Sb2SeTe2 (space group Pm, no. 6), free-standing 2D crystal, 1 layer by HSE06@PBE (remark: doubtful) => electron affinity 4.2 eV
alpha-KHF2 (space group I4/mcm), (100) surface, 8.2 Å film by GGA-PBE => electron affinity 0.7 eV